Compound & Symmetry & System & Method & Remark & Result \\
\hline
CuAu-ordered GaInSb2 & - & - & PBEsol & without LO-TO splitting & highest zone-center phonon frequency 200 cm-1 \\
MoAs & I41md & lattice parameters set to TaAs values & r2SCAN & - & calculated band gap 0.00 eV \\
Mg3Al2N4 & C2/c & -3% uniaxial strain along [001] & PET-MAD-S 1.6 (machine-learned potential) & - & volume 10.7 Å³/atom \\
cubic HfSrO3 & - & - & LDA & - & volume 13.5 Å³/atom \\
cubic CaZrO3 & Pm-3m & - & LDA (VWN) & - & mean electron effective mass 0.51 m_e \\
Zr3HfSe8 & P-3m1 & ε_biax = -0.8% in the (0001) plane & GFN1-xTB (tight binding) & doubtful: it relaxed to a cell whose proportions differ from the given one's by over 8% & energy relative to the unstrained cell 0.934 meV/atom; mean in-plane stress, positive in tension -0.784 GPa \\
SnGe6Si & P3m1 & - & PBEsol & - & volume 23.8 Å³/atom \\
Sn6Mn6Sc & P6/mmm & - & PBE & - & volume 17.4 Å³/atom \\
Ga2Cr15Sm2C3 & R-3m & - & PBE & - & lattice constant a 8.772 Å; lattice constant c 12.69 Å \\
Zr2CoO5 & Cmcm & - & PBE+U & - & net magnetic moment 0.38 μB/atom \\
HfSnS4 & - & sheet, +1.5% uniaxial strain along a shortest lattice vector & PBEsol & - & electron affinity 6.24 eV \\
HfVTiN3 & P-3m1 & P-3m1 order with 33% unlike pairs & r2SCAN & - & calculated band gap 0.00 eV \\